Computed values

crystal, symmetry, system, functional, result
Mo₂SSe₂Te, Pm, +2% biaxial strain in the (001) plane, rVV10, strain energy Es 9.673 meV atom⁻¹; average in-plane stress (σxx + σyy)/2 (tensile > 0) 3.438 GPa
Mg₂Mn₂S₃Te, Pm, -, PBEsol+SOC, maximum local spin moment 4.058 μB; largest single-atom μ_orb (magnitude) 0.021 μB
Sr₂TiZrO₆, C2/m, -, DFT-r2SCAN, V/N 12.9 A^3/atom
W₅Mo₄, I4/mmm, at 2.5 GPa, DFT-PBEsol, wavenumber of the lowest-lying optical phonon at the Brillouin zone centre (negative if imaginary) 120.7 cm^-1